Simulation summary

orthorhombic Pr2AuP3 in Pnma | DFT (r2SCAN) | unscreened Drude plasma energy 1.38 eV | smallest principal Drude plasma energy ħω_p 0.96 eV | lowest plasmon energy ħω_pl 15.64 eV | solar absorptance at zero transmittance 55 % | T_lum (film thickness 10 nm) 26 % | hyperbolic window width 0.00 eV
Ba2GeO2S2 in P21/m | hybrid DFT (HSE06) | computed min. direct gap 4.02 eV | computed band gap with SOC 4.01 eV
tetragonal CaPd8 in I4/mmm | DFT (r2SCAN) | Vzz at the Ca nucleus 0.04 ×10²¹ V/m² | ηQ(Ca) 0.00 | magnitude of the Ca quadrupole coupling constant 0.041 MHz | highest-frequency Ca NQR line 0.009 MHz
monoclinic Y2BiO5 in P21/c | DFT (r2SCAN) | computed electronic band gap 0.0 eV
trigonal Ba6NiPt in P-31c | DFT (r2SCAN) | Ni-projected spin moment magnitude from a calculation with spin-orbit coupling 0.16 μ_B | total ms (with SOC) 0.21 μB per formula unit
tetragonal Ti4VAu3 in P4/mmm | DFT (r2SCAN) | small-sphere absorption in water over the 400–700 nm range 16 μm²/μm³ | small-sphere absorption in water over the 700–1350 nm range 5.5 μm²/μm³
Sr4GaSn in C2/c, 119Sn Mössbauer spectrum | DFT (r2SCAN) | chemical isomer shift of tin relative to SnO2 or CaSnO3 1.92 mm/s | ΔEQ(Sn) -1.11 mm/s | Vzz at the Sn nucleus 13.1 ×10²¹ V/m² | ηQ(Sn) 0.36
Sc2Pt9Ge in P4/mmm | DFT (r2SCAN) | Fermi-level density of states 0.56 per eV per atom
rhombohedral AgAlS2 in R3m | r2SCAN shifted to the HSE06 gap | photon energy at which the direct absorption coefficient reaches 1 μm⁻¹ 2.86 eV | computed E_onset − Eg 0.15 eV | photon energy at which the direct absorption coefficient reaches 10 μm⁻¹ 3.69 eV | α at 589 nm (direct transitions only) 0.00 per μm | ideal solar cell efficiency η (thickness L = 0.5 μm, direct absorption) 5.7 %
monoclinic Ta2PdSe4S2 in C2/m | r2SCAN+rVV10 | wavelength of the dip in reflectivity 720 nm | reflectance R(λ_dip) 33 %
cubic MnFeCoAl in F-43m | DFT (r2SCAN) | mean atoms-in-molecules (AIM) charge on Mn 0.40 e | mean atoms-in-molecules (AIM) charge on Fe -1.08 e | mean atoms-in-molecules (AIM) charge on Co -1.07 e | mean atoms-in-molecules (AIM) charge on Al 1.75 e
rhombohedral LaNb2Fe9 in R-3m | DFT (r2SCAN) | magnetization 1.25 T | degree of spin polarisation at the Fermi energy -4 %
orthorhombic TiCr2Si6 in C222 | DFT (r2SCAN) | mean atoms-in-molecules (AIM) charge on Ti 1.18 e | mean atoms-in-molecules (AIM) charge on Cr 0.51 e | mean atoms-in-molecules (AIM) charge on Si -0.37 e
tetragonal Y4PdAg3 in P4/mmm | DFT (r2SCAN) | Y 4d projected DOS at the Fermi level (states/eV per Y atom) 0.80 | Pd 4d projected DOS at the Fermi level (states/eV per Pd atom) 0.19 | Ag 4d projected DOS at the Fermi level (states/eV per Ag atom) 0.064
triclinic C5H10N2O8Zn in P-1 | r2SCAN+rVV10 | closest Zn–O contact distance 2.03 angstrom
cubic Cu6NiGeS8 in F-43m | DFT (r2SCAN) | mean atoms-in-molecules (AIM) charge on Cu 0.62 e | mean atoms-in-molecules (AIM) charge on Ni 0.69 e | mean atoms-in-molecules (AIM) charge on Ge 1.37 e | mean atoms-in-molecules (AIM) charge on S -0.72 e